First-principles data

HfO₂(110) (Fm3̄m) (distorted by relaxation)/RuAl(110) (Pm3̄m)
functional: r2SCAN+rVV10
remark: an idealized interface; this method failed its lab check
high-frequency (clamped-ion) inverse interface capacitance: -0.5 m²/F
clamped-ion EOT penalty: -0.2 Å

F-43m BN(110) on Fm-3m Au(110)
functional: r2SCAN+rVV10
remark: an idealized interface; this method failed its lab check
high-frequency (clamped-ion) inverse interface capacitance: -0.4 m²/F
clamped-ion EOT penalty: -0.1 Å

P42/nmc ZrO2(100), distorted by relaxation, on P42/mnm IrO2(100)
functional: r2SCAN+rVV10
remark: an idealized interface; this method failed its lab check
high-frequency (clamped-ion) inverse interface capacitance: 2.3 m²/F
clamped-ion EOT penalty: 0.8 Å

R-3c Al2O3(01-12) on Im-3m Mo(100)
functional: r2SCAN+rVV10
remark: an idealized interface; this method failed its lab check
high-frequency (clamped-ion) inverse interface capacitance: -1.1 m²/F
clamped-ion EOT penalty: -0.4 Å

BN(0001) (P6₃/mmc)/TiAl(101) (P4/mmm)
functional: r2SCAN+rVV10
remark: an idealized interface; this method failed its lab check
high-frequency (clamped-ion) inverse interface capacitance: 3.3 m²/F
clamped-ion EOT penalty: 1.1 Å

HfO₂(101̄) (P2₁/c)/Pt(100) (Fm3̄m)
functional: r2SCAN+rVV10
remark: an idealized interface; this method failed its lab check
high-frequency (clamped-ion) inverse interface capacitance: 0.8 m²/F
clamped-ion EOT penalty: 0.3 Å

Si₂CN₄(100) (Aea2)/Nb(100) (Im3̄m)
functional: r2SCAN+rVV10
remark: an idealized interface; this method failed its lab check
high-frequency (clamped-ion) inverse interface capacitance: -3.1 m²/F
clamped-ion EOT penalty: -1.1 Å

SrHfO₃(001) (Pnma)/1L-WSe₂
functional: r2SCAN+rVV10
remark: an idealized interface; this method failed its lab check
high-frequency (clamped-ion) inverse interface capacitance: 8.1 m²/F
clamped-ion EOT penalty: 2.8 Å